Q: What does r2SCAN+rVV10 give for the reaction O-BCl2* + H2 → O-BHCl* + HCl (co-reactant's ligand exchange; following O-H* + BCl3 → O-BCl2* + HCl; the grafted B is bonded to one O of the surface) on (101)-oriented alpha-cristobalite SiO2 with a silanol number of 4.9 OH/nm2 (all single silanols) (1.63 nm² cell) (remark: not checked against measurements)?
A: The adsorption energy prior to reaction (negative values indicate binding) is -0.08 eV, the overall reaction energy ΔE (isolated reactants → isolated products) is 0.69 eV, the reaction energy from isolated reactants to adsorbed products (before desorption) is 0.25 eV and the desorption energy of the gaseous byproduct is 0.43 eV.